First-principles data

sphalerite-structure GaN:Sc (37.5 at.% of cations), cell and ions relaxed to zero stress, single Ga30Sc18N48 SQS cell / r2SCAN+rVV10 (remark: not checked against measurements) / energy relative to the wurtzite phase: 65.9 meV per formula unit
NaCl-type GaN with Si on 18.8% of cation sites, compensated by 6.25% cation-site vacancies, cell and ions relaxed to zero stress, single Ga36Si9N48 SQS cell / r2SCAN (remark: the same calculation in r2SCAN+rVV10 missed its lab check) / energy relative to the wurtzite phase: 786.5 meV per formula unit